With PBEsol, we obtain for As on the Te site (AsTe) (next to 4 Ge and 2 Sn) in monoclinic Sn3Ge3Se4Te2 (Cm) (sublattice concentration 1/6) a calculated E_gap (HOMO-LUMO) of 0.000 eV.
With HSE06, we obtain for orthorhombic GaAlS3 (Pnma) an E_f of -1.0 eV/atom.
Calculations on the (10-10) face of trigonal Ti6Pb2O (P-3m1) (20.6-Å-thick slab) with r2SCAN yield a mean nearest-neighbour distance of 2.289 Å, a film thickness measured between the outermost atomic centers of 19.27 Å and a smallest interatomic separation of 2.011 Å.
With r2SCAN, we obtain for monoclinic In3B2P2As3 (Cm) a cell parameter a of 20.72 Å, a b-axis lattice constant of 3.817 Å and a c of 5.386 Å.
Calculations on a neutral Hf vacancy defect (VHf) (site 2 of 2) in orthorhombic ordered Hf0.6Ti0.4C (Immm) (30-site supercell) with HSE03 yield a near-Fermi-level density of states (DOS, window half-width ≈ 0.4 eV) of 0.223 states/eV per atom.
With PBEsol, we obtain for a neutral Cu vacancy defect (VCu) (next to 2 Au and 10 Cu) in hexagonal AuCu5 (P-62m) (36-site supercell) a near-Fermi-level density of states (DOS, window half-width ≈ 0.4 eV) of 0.304 states/eV per atom.
Calculations on a neutral Ta vacancy defect (VTa) (site 2 of 2) in orthorhombic ordered Ta0.75Nb0.25W (Pmmm) (32-site supercell) with r2SCAN yield a mean outward relaxation of the nearest neighbours around the defect of -0.069 Å and a displacement d_max of the most displaced host atom of 0.075 Å.
Calculations on monoclinic Ba2Pt2In (C2/c) with PBEsol yield a bulk modulus of 61 GPa.
With HSE06, we obtain for a nanosheet of monoclinic Sn2HfF8 (C2/m) (1L) an ionisation energy of 7.3 eV.
With PBEsol, we obtain for monoclinic Li2MgIrO4 (P2/m) a near-Fermi-level density of states (DOS, window half-width ≈ 0.4 eV) of 0.467 states/eV per atom, a spin polarization around the Fermi energy of -14.27 % and a largest single-site spin moment (m_max) of 0.283 μ_B.
Calculations on tetragonal ZrS (zirconium monosulfide) (P4/nmm) with vdW-DF3-opt1 yield a near-Fermi-level density of states (DOS, window half-width ≈ 0.4 eV) of 0.609 states/eV per atom.
Calculations on Au on the Pt site (AuPt) (9-fold site) in hexagonal HfPtAl (P-62c) (sublattice concentration 1/12) with PBEsol yield a near-Fermi-level density of states (DOS, window half-width ≈ 0.4 eV) of 0.392 states/eV per atom.
With r²SCAN+D3(BJ), we obtain for the (101) face of tetragonal Zr2Ta2Rh (I4/mmm) (6.5-Å-thick slab) a work function of 3.0 eV.
With PET-OMAD-S (machine-learned potential), we obtain for rhombohedral Ba3Au (R-3m) (remark: without LO-TO splitting) an ω_max(Γ) of 86 1/cm.
Calculations on the (010) face of monoclinic TiMo2NbC4 (C2/m) (7.7-Å-thick slab) with r²SCAN+SOC (remark: doubtful: it includes the strain energy of another functional's geometry) yield a γ_surf of 3.1 J m-2.
Calculations on the (100) face of tetragonal CsCo2S2 (I4/mmm) (5.6-Å-thick slab) with PBEsol+DMFT yield a maximum PM-phase persistent d-shell moment of 0.624 μ_B, a max. instantaneous d moment of 1.525 μ_B and a QP mass enhancement of 1.888.